| compound | space group | system | theory | computed widest gap near the Fermi level [eV] | computed gap between filled and empty levels [eV] | experimental value |
|---|---|---|---|---|---|---|
| chalcopyrite SnZnP2 | #122 | gold replacing zinc (AuZn), on 1 of 8 sublattice sites | SCAN | 0.926 | 0.000 | undoped SnZnP2 (I-42d): band gap = 1.66 eV |
| Mg4GeSiO8 | #156 | - | DFT-LDA | 3.969 | 3.969 | - |